Simulation summary

v2-sregTM run on AlMnSi in P4/nmm, (001) slab, 5.7 Å thick film (remark: doubtful) finished: vacuum work function = 4.68 eV
MS-B86bl run on CaRhNiSi2 in I-4m2, (100) surface, 7.9 Å film finished: vacuum work function = 3.92 eV